Q: What does HISS give for SrAl6Zn4 (No. 187)?
A: The theoretical VBM–CBM gap is 0.00 eV.

Q: What does HSE give for CrRh2Se4 (No. 12) (uud state)?
A: The theoretical VBM–CBM gap is 0.00 eV.